Relaxed structures from a DFT study of the reaction O-H* + SnMe4 → O-SnMe3* + CH4 (first ligand exchange) on α-cristobalite SiO2(101) with 4.9 single silanols per nm²

They can include metastable forms, forms that only their symmetry keeps from distorting, and reference structures, such as a clean host or a free molecule. Many lattices were held, and may come from another functional. Learned potentials proposed many of the starting structures, and made any amorphous part.

A slab (4 C, 28 H, 64 O, 32 Si and 1 Sn atoms), relaxed in r2SCAN+rVV10 with the first 40 atoms held:
129
Lattice="12.8567 0 0 -2.0524 12.6918 0 0 0 25" pbc="T T F"
H 7.08 2.814 6
H 3.353 5.987 6
H -0.375 9.16 6
H 8.755 12.333 6
H 1.73 0.184 6.474
H 10.859 3.357 6.474
H 7.132 6.53 6.474
H 3.405 9.703 6.474
O 5.86 1.102 7.332
O 2.133 4.275 7.332
O 11.262 7.448 7.332
O 7.535 10.621 7.332
Si 6.589 2.542 7.355
Si 2.862 5.715 7.355
Si -0.866 8.888 7.355
Si 8.264 12.061 7.355
Si 2.254 0.294 7.843
O 9.266 0.518 7.774
Si 11.383 3.467 7.843
O 5.539 3.691 7.774
Si 7.656 6.64 7.843
O 1.812 6.864 7.774
Si 3.929 9.813 7.843
O 10.942 10.037 7.774
O 0 2.816 7.898
O 9.129 5.989 7.898
O 5.402 9.162 7.898
O 1.675 12.335 7.898
Si 5.232 0.017 8.345
O 2.383 1.84 8.29
Si 1.505 3.19 8.345
O 11.512 5.013 8.29
Si 10.634 6.363 8.345
O 7.785 8.186 8.29
Si 6.907 9.536 8.345
O 4.058 11.358 8.29
O 7.806 2.577 8.414
O 4.078 5.75 8.414
O 0.351 8.923 8.414
O 9.48 12.096 8.414
Si 9.101 1.719 8.851
O 10.409 2.669 8.868
Si 5.38 4.893 8.853
O 6.682 5.851 8.866
Si 1.651 8.066 8.855
O 2.954 9.021 8.866
Si 10.779 11.24 8.853
O -0.773 12.193 8.868
O 5.254 0.665 9.821
O 1.534 3.799 9.84
O 10.664 6.998 9.827
O 6.939 10.181 9.822
O 8.859 1.146 10.341
O 5.198 4.326 10.353
O 1.457 7.503 10.359
O 10.574 10.675 10.354
O 9.23 5.307 11.236
O 5.475 8.502 11.213
O 1.742 11.682 11.213
Si 4.581 0.411 11.26
O 0.038 2.178 11.282
Si 0.876 3.567 11.293
Si 9.999 6.734 11.268
Si 6.26 9.92 11.256
O 3.56 1.611 11.607
O -0.122 4.799 11.606
O 8.97 7.935 11.602
O 5.234 11.118 11.592
Si 9.359 1.323 11.87
Si 5.669 4.537 11.89
Si 1.931 7.709 11.896
Si 11.041 10.871 11.892
O 10.829 0.679 12.028
O 7.142 3.927 12.141
O 3.406 7.105 12.137
O -0.335 10.272 12.121
O 9.501 2.881 12.279
O 5.787 6.103 12.274
O 2.04 9.276 12.284
O -1.708 12.431 12.307
O 5.74 0.414 12.386
Si 12.346 1.112 12.372
O 2.027 3.561 12.428
Si 8.695 4.278 12.38
O 11.155 6.762 12.4
Si 4.954 7.481 12.368
O 7.417 9.928 12.388
Si 1.211 10.658 12.356
Si 8.735 9.061 12.744
Si 5 12.233 12.747
O 8.328 0.534 12.837
Si 3.372 2.723 12.781
O 4.61 3.763 12.827
Si -0.373 5.909 12.76
O 0.886 6.923 12.849
O 10.003 10.064 12.837
O 12.497 1.823 13.828
O 8.934 4.975 13.836
O 5.178 8.198 13.818
O 1.402 11.375 13.811
H 3.155 1.045 14.232
O 3.225 2.007 14.224
H 9.843 4.934 14.169
O -0.712 5.169 14.171
H 6.079 8.146 14.168
O 8.387 8.337 14.162
H 2.299 11.367 14.178
O 4.647 11.498 14.157
H -0.32 4.298 14.313
H 8.739 7.448 14.299
H 4.958 10.592 14.276
H -0.578 8.864 14.404
H -0.058 1.264 14.558
H -0.955 12.206 14.729
H 10.852 8.626 15.428
C -0.917 8.722 15.431
H -0.478 7.801 15.823
C -1.168 12.216 15.799
H 10.608 12.234 15.969
H 2.272 9.893 16.089
H 1.344 0.402 16.26
Sn -0.35 10.399 16.657
H 2.142 11.547 16.729
C 1.796 10.518 16.848
H 2.106 10.162 17.832
H 10.556 10.129 18.556
C -1.212 10.17 18.621
H -0.856 9.248 19.084
H -0.932 11.01 19.26

A slab (4 C, 28 H, 64 O, 32 Si and 1 Sn atoms), relaxed in r2SCAN+rVV10 with the first 40 atoms held:
129
Lattice="12.8567 0 0 -2.0524 12.6918 0 0 0 25" pbc="T T F"
H 7.08 2.814 6
H 3.353 5.987 6
H -0.375 9.16 6
H 8.755 12.333 6
H 1.73 0.184 6.474
H 10.859 3.357 6.474
H 7.132 6.53 6.474
H 3.405 9.703 6.474
O 5.86 1.102 7.332
O 2.133 4.275 7.332
O 11.262 7.448 7.332
O 7.535 10.621 7.332
Si 6.589 2.542 7.355
Si 2.862 5.715 7.355
Si -0.866 8.888 7.355
Si 8.264 12.061 7.355
Si 2.254 0.294 7.843
O 9.266 0.518 7.774
Si 11.383 3.467 7.843
O 5.539 3.691 7.774
Si 7.656 6.64 7.843
O 1.812 6.864 7.774
Si 3.929 9.813 7.843
O 10.942 10.037 7.774
O 0 2.816 7.898
O 9.129 5.989 7.898
O 5.402 9.162 7.898
O 1.675 12.335 7.898
Si 5.232 0.017 8.345
O 2.383 1.84 8.29
Si 1.505 3.19 8.345
O 11.512 5.013 8.29
Si 10.634 6.363 8.345
O 7.785 8.186 8.29
Si 6.907 9.536 8.345
O 4.058 11.358 8.29
O 7.806 2.577 8.414
O 4.078 5.75 8.414
O 0.351 8.923 8.414
O 9.48 12.096 8.414
Si 10.776 11.238 8.849
Si 9.109 1.72 8.854
O 10.409 2.678 8.867
Si 5.379 4.893 8.855
O 6.682 5.848 8.867
Si 1.65 8.066 8.855
O 2.956 9.018 8.867
O -0.774 12.189 8.868
O 5.25 0.625 9.843
O 1.529 3.838 9.819
O 10.668 7.008 9.822
O 6.938 10.172 9.825
O 10.523 10.661 10.335
O 8.936 1.157 10.358
O 5.19 4.333 10.362
O 1.446 7.501 10.356
O 0.119 2.126 11.226
O 9.2 5.331 11.21
O 5.469 8.512 11.233
Si 4.609 0.381 11.305
Si 0.864 3.564 11.257
Si 9.987 6.747 11.253
Si 6.263 9.927 11.264
O 1.749 11.67 11.301
O 3.608 1.612 11.633
O -0.184 4.747 11.599
O 8.962 7.946 11.589
O 5.254 11.14 11.593
Si 9.411 1.371 11.894
Si 5.662 4.542 11.899
Si 1.912 7.695 11.896
Si 11.047 10.834 11.855
O -0.347 10.181 12.001
O 10.886 0.766 12.149
O 7.136 3.937 12.149
O 3.391 7.089 12.123
O 9.52 2.937 12.279
O 5.771 6.107 12.291
O 2.01 9.244 12.334
O -1.671 12.391 12.268
O 5.776 0.394 12.426
Si 12.444 1.1 12.375
O 2.029 3.61 12.377
Si 8.685 4.313 12.37
O 11.141 6.755 12.39
Si 4.931 7.484 12.371
O 7.421 9.928 12.395
Si 1.162 10.632 12.409
Si -0.4 5.878 12.74
Si 8.738 9.059 12.746
O 8.357 0.595 12.834
Si 3.347 2.751 12.752
O 0.878 6.864 12.83
O 10.014 10.052 12.834
Si 5.068 12.245 12.771
O 4.618 3.75 12.851
O -0.151 1.792 13.831
O 8.917 5.035 13.819
O 5.109 8.195 13.833
O 1.26 11.302 13.856
H 0.775 1.785 14.124
O 2.948 2.07 14.179
H 9.826 4.993 14.154
O -0.745 5.156 14.163
H 8.689 7.393 14.237
H 6.015 8.226 14.174
O 8.415 8.317 14.16
H 4.785 10.559 14.196
O 4.951 11.509 14.208
H -0.411 4.259 14.289
H -0.953 8.973 14.419
H 3.471 1.31 14.462
H 5.92 2.008 15.059
H 0.164 7.898 15.295
H 5.153 0.431 15.365
C -0.404 8.828 15.351
H 3.28 9.174 15.686
Sn 0.919 10.483 15.677
C 5.605 1.308 15.833
H -0.877 12.45 16.102
H -1.121 8.765 16.172
H 6.476 0.973 16.396
C 2.869 9.93 16.358
H 3.523 10.803 16.367
H 4.899 1.802 16.5
H 2.756 0.294 16.722
C 0.008 12.147 16.666
H 2.809 9.511 17.364
H -0.295 11.875 17.678

A slab (4 C, 28 H, 64 O, 32 Si and 1 Sn atoms), relaxed in r2SCAN+rVV10 with the first 40 atoms held:
129
Lattice="12.8567 0 0 -2.0524 12.6918 0 0 0 25" pbc="T T F"
H 7.08 2.814 6
H 3.353 5.987 6
H -0.375 9.16 6
H 8.755 12.333 6
H 1.73 0.184 6.474
H 10.859 3.357 6.474
H 7.132 6.53 6.474
H 3.405 9.703 6.474
O 5.86 1.102 7.332
O 2.133 4.275 7.332
O 11.262 7.448 7.332
O 7.535 10.621 7.332
Si 6.589 2.542 7.355
Si 2.862 5.715 7.355
Si -0.866 8.888 7.355
Si 8.264 12.061 7.355
Si 2.254 0.295 7.843
O 9.267 0.518 7.774
Si 11.383 3.467 7.843
O 5.539 3.691 7.774
Si 7.656 6.64 7.843
O 1.812 6.864 7.774
Si 3.929 9.813 7.843
O 10.941 10.037 7.774
O 0 2.816 7.898
O 9.129 5.989 7.898
O 5.402 9.162 7.898
O 1.675 12.335 7.898
Si 5.232 0.017 8.345
O 2.383 1.84 8.29
Si 1.505 3.19 8.345
O 11.512 5.013 8.29
Si 10.634 6.363 8.345
O 7.785 8.186 8.29
Si 6.907 9.536 8.345
O 4.058 11.358 8.29
O 7.806 2.577 8.414
O 4.078 5.75 8.414
O 0.351 8.923 8.414
O 9.481 12.096 8.414
Si 9.101 1.719 8.851
O 10.409 2.669 8.866
Si 5.38 4.893 8.853
O 6.681 5.85 8.864
Si 1.651 8.066 8.855
O 2.954 9.02 8.865
Si 10.779 11.24 8.853
O -0.773 12.192 8.867
O 5.255 0.667 9.819
O 1.532 3.798 9.84
O 10.664 7 9.826
O 6.937 10.182 9.821
O 8.863 1.143 10.341
O 5.198 4.322 10.352
O 1.457 7.502 10.358
O 10.576 10.677 10.356
O 9.23 5.31 11.234
O 5.479 8.502 11.214
O 1.748 11.681 11.209
Si 4.582 0.412 11.257
O 0.042 2.175 11.284
Si 0.877 3.567 11.294
Si 10 6.736 11.268
Si 6.261 9.921 11.257
O 3.56 1.611 11.603
O -0.123 4.797 11.607
O 8.972 7.938 11.603
O 5.234 11.119 11.595
Si 9.364 1.322 11.869
Si 5.672 4.533 11.888
Si 1.935 7.706 11.894
Si 11.046 10.871 11.892
O 10.833 0.68 12.032
O 7.146 3.924 12.134
O 3.411 7.103 12.128
O -0.329 10.274 12.115
O 9.507 2.882 12.27
O 5.791 6.1 12.268
O 2.044 9.273 12.281
O -1.703 12.431 12.312
O 5.743 0.419 12.382
Si 12.351 1.111 12.375
O 2.029 3.564 12.427
Si 8.697 4.277 12.376
O 11.158 6.764 12.398
Si 4.958 7.478 12.366
O 7.421 9.932 12.387
Si 1.218 10.657 12.352
Si 8.738 9.064 12.745
Si 5 12.237 12.747
O 8.329 0.536 12.836
Si 3.372 2.722 12.778
O 4.614 3.759 12.826
Si -0.371 5.909 12.759
O 0.891 6.92 12.846
O 10.007 10.065 12.838
O 12.498 1.824 13.831
O 8.934 4.969 13.834
O 5.18 8.189 13.819
O 1.413 11.375 13.807
H 3.193 1.036 14.227
O 3.214 2.001 14.218
H 9.841 4.924 14.173
O -0.71 5.172 14.172
H 6.078 8.131 14.175
O 8.387 8.344 14.165
H 2.311 11.35 14.174
O 4.636 11.511 14.158
H -0.324 4.298 14.312
H 8.756 7.465 14.316
H 4.975 10.619 14.306
H -0.564 8.869 14.383
H -0.028 1.278 14.558
H -0.954 12.215 14.768
C -0.911 8.731 15.408
H 10.855 8.669 15.399
H -0.503 7.796 15.796
C -1.113 12.224 15.848
H 2.31 9.817 16.086
H 10.674 12.275 16.071
H 1.448 0.395 16.286
Sn -0.305 10.379 16.653
H 2.2 11.498 16.657
C 1.845 10.479 16.821
H 2.157 10.162 17.818
C -1.138 10.102 18.623
H 10.628 10.1 18.58
H -0.806 9.151 19.043
H -0.818 10.906 19.289

A slab (4 C, 28 H, 64 O, 32 Si and 1 Sn atoms), relaxed in r2SCAN+rVV10 with the first 40 atoms held:
129
Lattice="12.8567 0 0 -2.0524 12.6918 0 0 0 25" pbc="T T F"
H 7.08 2.814 6
H 3.353 5.987 6
H -0.375 9.16 6
H 8.755 12.333 6
H 1.73 0.184 6.474
H 10.859 3.357 6.474
H 7.132 6.53 6.474
H 3.405 9.703 6.474
O 5.86 1.102 7.332
O 2.133 4.275 7.332
O 11.262 7.448 7.332
O 7.535 10.621 7.332
Si 6.589 2.542 7.355
Si 2.862 5.715 7.355
Si -0.866 8.888 7.355
Si 8.264 12.061 7.355
Si 2.254 0.295 7.843
O 9.267 0.518 7.774
Si 11.383 3.467 7.843
O 5.539 3.691 7.774
Si 7.656 6.64 7.843
O 1.812 6.864 7.774
Si 3.929 9.813 7.843
O 10.941 10.037 7.774
O 0 2.816 7.898
O 9.129 5.989 7.898
O 5.402 9.162 7.898
O 1.675 12.335 7.898
Si 5.232 0.017 8.345
O 2.383 1.84 8.29
Si 1.505 3.19 8.345
O 11.512 5.013 8.29
Si 10.634 6.363 8.345
O 7.785 8.186 8.29
Si 6.907 9.536 8.345
O 4.058 11.358 8.29
O 7.806 2.577 8.414
O 4.078 5.75 8.414
O 0.351 8.923 8.414
O 9.481 12.096 8.414
Si 9.105 1.721 8.852
O 10.409 2.675 8.867
Si 5.373 4.891 8.851
O 6.681 5.842 8.867
Si 1.653 8.066 8.853
O 2.954 9.023 8.864
Si 10.78 11.239 8.855
O -0.773 12.193 8.865
O 5.267 0.661 9.822
O 1.52 3.828 9.825
O 10.664 6.975 9.838
O 6.932 10.173 9.826
O 5.127 4.316 10.339
O 8.909 1.152 10.353
O 1.476 7.499 10.353
O 10.584 10.678 10.359
O 0.064 2.166 11.248
O 5.503 8.479 11.236
O 1.739 11.68 11.205
Si 4.58 0.402 11.253
Si 0.852 3.586 11.269
O 9.167 5.355 11.275
Si 10.005 6.744 11.29
Si 6.27 9.907 11.268
O 3.559 1.605 11.585
O -0.161 4.794 11.607
O 9.001 7.972 11.602
O 5.24 11.106 11.607
Si 9.37 1.36 11.891
Si 5.632 4.491 11.866
Si 1.946 7.717 11.889
Si 11.059 10.881 11.897
O 7.101 3.843 12.017
O 10.843 0.755 12.144
O 3.417 7.104 12.144
O -0.321 10.276 12.127
O 9.476 2.921 12.297
O 5.775 6.05 12.27
O 2.067 9.285 12.265
O -1.692 12.445 12.292
O 5.731 0.402 12.393
Si 12.389 1.135 12.387
O 2.019 3.595 12.388
Si 8.615 4.289 12.36
O 11.153 6.737 12.427
Si 4.972 7.448 12.379
O 7.429 9.938 12.398
Si 1.224 10.657 12.36
Si 3.326 2.715 12.745
Si 5.005 12.237 12.743
O 8.318 0.559 12.828
O 4.605 3.703 12.839
Si -0.353 5.907 12.78
O 0.881 6.952 12.826
Si 8.756 9.081 12.758
O 10.021 10.083 12.846
O 8.76 5.014 13.81
O 5.219 8.138 13.837
O 1.445 11.375 13.811
O -0.272 1.837 13.851
O 2.972 1.969 14.15
H 0.641 1.872 14.175
H -0.592 4.238 14.237
O -0.48 5.195 14.227
H 6.13 8.093 14.165
O 8.409 8.338 14.166
H 2.338 11.306 14.176
O 4.684 11.53 14.176
H 3.275 1.058 14.254
H 8.802 7.467 14.308
H 5.052 10.651 14.328
H 7.899 11.852 14.366
H 8.855 4.422 14.571
H 8.339 2.324 15.076
H 10.082 2.723 15.056
H 9.494 12.085 15.1
C 8.451 11.839 15.307
C 9.235 2.45 15.689
H 8.408 10.834 15.732
H 9.066 3.223 16.444
Sn 9.678 0.576 16.687
H 5.056 12.369 16.767
C 5.797 12.531 17.551
H 12.021 1.423 17.8
H 5.975 11.586 18.068
C 11.12 0.986 18.234
H 7.452 0.558 18.27
H 11.395 0.064 18.751
H 10.71 1.686 18.965

A slab (4 C, 28 H, 64 O, 32 Si and 1 Sn atoms), relaxed in r2SCAN+rVV10 with the first 40 atoms held:
129
Lattice="12.8567 0 0 -2.0524 12.6918 0 0 0 25" pbc="T T F"
H 7.08 2.814 6
H 3.353 5.987 6
H -0.375 9.16 6
H 8.755 12.333 6
H 1.73 0.184 6.474
H 10.859 3.357 6.474
H 7.132 6.53 6.474
H 3.405 9.703 6.474
O 5.86 1.102 7.332
O 2.133 4.275 7.332
O 11.262 7.448 7.332
O 7.535 10.621 7.332
Si 6.589 2.542 7.355
Si 2.862 5.715 7.355
Si -0.866 8.888 7.355
Si 8.264 12.061 7.355
Si 2.254 0.295 7.843
O 9.267 0.518 7.774
Si 11.383 3.467 7.843
O 5.539 3.691 7.774
Si 7.656 6.64 7.843
O 1.812 6.864 7.774
Si 3.929 9.813 7.843
O 10.941 10.037 7.774
O 0 2.816 7.898
O 9.129 5.989 7.898
O 5.402 9.162 7.898
O 1.675 12.335 7.898
Si 5.232 0.017 8.345
O 2.383 1.84 8.29
Si 1.505 3.19 8.345
O 11.512 5.013 8.29
Si 10.634 6.363 8.345
O 7.785 8.186 8.29
Si 6.907 9.536 8.345
O 4.058 11.358 8.29
O 7.806 2.577 8.414
O 4.078 5.75 8.414
O 0.351 8.923 8.414
O 9.481 12.096 8.414
Si 9.105 1.719 8.855
O 10.408 2.675 8.865
Si 5.379 4.893 8.853
O 6.681 5.848 8.865
Si 1.651 8.064 8.852
O 2.953 9.021 8.866
Si 10.781 11.238 8.854
O -0.774 12.195 8.865
O 5.24 0.667 9.823
O 1.519 3.831 9.824
O 10.652 7.006 9.823
O 6.927 10.177 9.824
O 1.459 7.471 10.343
O 8.911 1.15 10.356
O 5.185 4.325 10.354
O 10.593 10.66 10.352
O 0.037 2.183 11.239
O 9.185 5.345 11.231
O 5.441 8.525 11.227
O 1.706 11.708 11.214
Si 4.554 0.428 11.26
Si 0.831 3.596 11.26
Si 9.966 6.766 11.258
Si 6.238 9.937 11.257
O 3.548 1.642 11.607
O -0.181 4.814 11.582
O 8.943 7.973 11.582
O 5.224 11.153 11.576
Si 9.368 1.362 11.898
Si 5.648 4.546 11.892
Si 1.918 7.702 11.88
Si 11.045 10.88 11.894
O 10.839 0.758 12.16
O 7.117 3.937 12.151
O 3.388 7.098 12.153
O 2.038 9.276 12.215
O -0.34 10.277 12.166
O 9.483 2.928 12.276
O 5.766 6.113 12.267
O -1.698 12.45 12.253
O 5.714 0.435 12.391
Si 12.388 1.14 12.382
O 1.985 3.619 12.393
Si 8.665 4.316 12.381
O 11.12 6.793 12.394
Si 4.933 7.491 12.378
O 7.389 9.952 12.395
Si 1.214 10.656 12.355
Si -0.412 5.929 12.739
Si 8.715 9.089 12.739
Si 4.987 12.263 12.734
O 8.306 0.572 12.833
Si 3.315 2.77 12.752
O 4.589 3.763 12.833
O 0.856 6.931 12.829
O 9.982 10.091 12.825
O -0.225 1.825 13.841
O 8.901 5.019 13.834
O 5.172 8.195 13.831
O 1.495 11.327 13.811
H 2.42 11.299 14.104
O 4.628 11.522 14.142
H 0.678 1.764 14.185
O 2.947 2.087 14.182
H 9.806 4.972 14.174
O -0.762 5.198 14.152
H 6.077 8.143 14.172
O 8.376 8.353 14.152
H -0.372 4.331 14.317
H 8.726 7.463 14.286
H 4.995 10.641 14.289
H 3.499 1.381 14.537
H -0.95 11.846 14.885
H 1.25 8.77 15.228
H -1.59 10.279 15.402
C -1.168 11.222 15.754
H 2.764 9.43 15.87
H 2.597 12.625 15.97
C 1.734 9.166 16.123
H 10.946 11.725 16.376
H 3.308 0.857 16.703
C 1.884 12.659 16.797
H 1.757 8.382 16.883
Sn 0.649 10.882 16.859
H 4.51 0.06 17.721
C 0.146 10.519 18.926
H -0.516 9.655 19.008
H -0.361 11.385 19.357
H 1.048 10.32 19.508

A slab (4 C, 28 H, 64 O, 32 Si and 1 Sn atoms), relaxed in r2SCAN+rVV10 with the first 40 atoms held:
129
Lattice="12.8567 0 0 -2.0524 12.6918 0 0 0 25" pbc="T T F"
H 7.08 2.814 6
H 3.353 5.987 6
H -0.375 9.16 6
H 8.755 12.333 6
H 1.73 0.184 6.474
H 10.859 3.357 6.474
H 7.132 6.53 6.474
H 3.405 9.703 6.474
O 5.86 1.102 7.332
O 2.133 4.275 7.332
O 11.262 7.448 7.332
O 7.535 10.621 7.332
Si 6.589 2.542 7.355
Si 2.862 5.715 7.355
Si -0.866 8.888 7.355
Si 8.264 12.061 7.355
Si 2.254 0.294 7.843
O 9.266 0.518 7.774
Si 11.383 3.467 7.843
O 5.539 3.691 7.774
Si 7.656 6.64 7.843
O 1.812 6.864 7.774
Si 3.929 9.813 7.843
O 10.942 10.037 7.774
O 0 2.816 7.898
O 9.129 5.989 7.898
O 5.402 9.162 7.898
O 1.675 12.335 7.898
Si 5.232 0.017 8.345
O 2.383 1.84 8.29
Si 1.505 3.19 8.345
O 11.512 5.013 8.29
Si 10.634 6.363 8.345
O 7.785 8.186 8.29
Si 6.907 9.536 8.345
O 4.058 11.358 8.29
O 7.806 2.577 8.414
O 4.078 5.75 8.414
O 0.351 8.923 8.414
O 9.48 12.096 8.414
Si 9.101 1.719 8.852
O 10.409 2.669 8.868
Si 5.38 4.893 8.853
O 6.681 5.851 8.865
Si 1.651 8.066 8.855
O 2.954 9.021 8.866
Si 10.78 11.24 8.853
O -0.773 12.193 8.868
O 5.254 0.666 9.82
O 1.535 3.8 9.839
O 10.663 7.002 9.825
O 6.936 10.18 9.822
O 8.861 1.147 10.343
O 5.2 4.324 10.353
O 1.459 7.5 10.358
O 10.579 10.673 10.355
O 9.228 5.313 11.234
O 5.471 8.507 11.217
O 1.741 11.684 11.209
Si 4.578 0.414 11.257
O 0.034 2.184 11.281
Si 0.875 3.571 11.292
Si 9.998 6.739 11.267
Si 6.257 9.923 11.257
O 3.558 1.613 11.605
O -0.121 4.806 11.602
O 8.971 7.941 11.602
O 5.234 11.125 11.592
Si 9.36 1.328 11.872
Si 5.67 4.538 11.89
Si 1.932 7.708 11.895
Si 11.043 10.876 11.893
O 10.829 0.685 12.036
O 7.144 3.93 12.142
O 3.407 7.105 12.139
O -0.333 10.28 12.132
O 9.503 2.887 12.276
O 5.787 6.105 12.27
O 2.04 9.276 12.279
O -1.707 12.438 12.303
O 5.738 0.419 12.384
Si 12.347 1.117 12.373
O 2.026 3.566 12.427
Si 8.696 4.283 12.379
O 11.156 6.767 12.397
Si 4.955 7.482 12.37
O 7.414 9.932 12.39
Si 1.216 10.66 12.355
Si 8.734 9.067 12.744
Si 4.998 12.24 12.746
O 8.325 0.541 12.838
Si 3.37 2.726 12.778
O 4.61 3.763 12.826
Si -0.374 5.913 12.757
O 0.887 6.924 12.849
O 10.001 10.072 12.837
O 12.501 1.826 13.83
O 8.937 4.98 13.835
O 5.18 8.192 13.823
O 1.424 11.375 13.809
H 3.197 1.044 14.234
O 3.213 2.009 14.22
H 9.847 4.94 14.167
O -0.716 5.17 14.166
H 6.083 8.141 14.17
O 8.387 8.344 14.164
H 2.325 11.351 14.169
O 4.638 11.507 14.155
H -0.326 4.298 14.308
H 8.746 7.459 14.305
H 4.972 10.612 14.291
H -0.604 8.844 14.351
H -0.011 1.277 14.549
H -0.872 12.236 14.724
H 10.842 8.6 15.394
C -0.927 8.696 15.382
H -0.483 7.774 15.763
C -1.14 12.2 15.781
H 10.629 12.201 15.893
H 2.276 9.803 16.107
H 1.337 0.372 16.3
Sn -0.349 10.362 16.616
H 2.153 11.487 16.664
C 1.796 10.469 16.828
H 2.088 10.159 17.833
H 10.538 10.073 18.494
C -1.231 10.113 18.569
H -0.879 9.186 19.026
H -0.956 10.946 19.219

A slab (3 C, 24 H, 64 O, 32 Si and 1 Sn atoms), relaxed in r2SCAN+rVV10 with the first 40 atoms held:
124
Lattice="12.8567 0 0 -2.0524 12.6918 0 0 0 25" pbc="T T F"
H 7.08 2.814 6
H 3.353 5.987 6
H -0.375 9.16 6
H 8.755 12.333 6
H 1.73 0.184 6.474
H 10.859 3.357 6.474
H 7.132 6.53 6.474
H 3.405 9.703 6.474
O 5.86 1.102 7.332
O 2.133 4.275 7.332
O 11.262 7.448 7.332
O 7.535 10.621 7.332
Si 6.589 2.542 7.355
Si 2.862 5.715 7.355
Si -0.866 8.888 7.355
Si 8.264 12.061 7.355
Si 2.254 0.295 7.843
O 9.267 0.518 7.774
Si 11.383 3.467 7.843
O 5.539 3.691 7.774
Si 7.656 6.64 7.843
O 1.812 6.864 7.774
Si 3.929 9.813 7.843
O 10.941 10.037 7.774
O 0 2.816 7.898
O 9.129 5.989 7.898
O 5.402 9.162 7.898
O 1.675 12.335 7.898
Si 5.232 0.017 8.345
O 2.383 1.84 8.29
Si 1.505 3.19 8.345
O 11.512 5.013 8.29
Si 10.634 6.363 8.345
O 7.785 8.186 8.29
Si 6.907 9.536 8.345
O 4.058 11.358 8.29
O 7.806 2.577 8.414
O 4.078 5.75 8.414
O 0.351 8.923 8.414
O 9.481 12.096 8.414
Si 10.774 11.238 8.847
Si 9.108 1.721 8.853
O 10.409 2.678 8.865
Si 5.378 4.892 8.857
O 6.682 5.846 8.866
Si 1.65 8.068 8.858
O 2.957 9.017 8.866
O -0.773 12.186 8.869
O 5.281 0.626 9.836
O 1.535 3.824 9.828
O 10.67 7.004 9.823
O 6.928 10.169 9.828
O 10.5 10.666 10.33
O 8.935 1.157 10.357
O 5.181 4.331 10.362
O 1.445 7.531 10.371
O 0.112 2.114 11.228
O 9.202 5.32 11.203
O 5.485 8.492 11.245
Si 4.62 0.362 11.282
Si 0.876 3.543 11.268
Si 9.989 6.735 11.253
Si 6.266 9.915 11.273
O 1.772 11.645 11.256
O 3.599 1.582 11.579
O -0.159 4.734 11.617
O 8.964 7.932 11.593
O 5.25 11.119 11.619
Si 11.035 10.829 11.845
Si 9.402 1.366 11.895
Si 5.647 4.522 11.905
Si 1.902 7.716 11.917
O -0.352 10.183 11.95
O 7.129 3.931 12.138
O 3.382 7.115 12.137
O 10.876 0.759 12.153
O 9.513 2.932 12.285
O 5.739 6.083 12.315
O -1.68 12.382 12.275
O 5.763 0.38 12.426
Si 12.433 1.092 12.376
O 2.036 3.557 12.398
Si 8.676 4.308 12.365
O 11.144 6.736 12.389
Si 4.928 7.478 12.387
O 1.982 9.258 12.394
O 7.431 9.921 12.396
Si 1.143 10.653 12.383
Si 3.359 2.683 12.74
Si -0.395 5.868 12.75
Si 8.744 9.047 12.749
O 8.346 0.589 12.831
O 4.613 3.702 12.845
O 0.871 6.869 12.841
O 10.021 10.04 12.834
Si 5.057 12.238 12.784
O -0.164 1.781 13.836
O 8.903 5.04 13.81
O 5.116 8.193 13.845
O 1.179 11.403 13.8
H 3.269 0.962 14.142
H 0.761 1.777 14.128
O 3.025 1.902 14.134
H 9.807 4.989 14.156
O -0.744 5.153 14.174
H 8.683 7.379 14.235
H 6.021 8.214 14.189
O 8.426 8.308 14.166
H -0.609 8.745 14.174
H 4.782 10.576 14.237
O 4.929 11.529 14.233
H -0.414 4.255 14.302
C -0.626 8.99 15.236
H 11.215 9.28 15.509
Sn 0.735 10.603 15.621
H 3.036 9.198 15.742
H -0.329 8.108 15.806
H -1.077 12.562 16.016
H 3.338 10.867 16.288
C 2.655 10.019 16.353
H 2.575 0.467 16.525
C -0.16 12.308 16.552
H 2.586 9.686 17.39
H -0.411 12.09 17.592
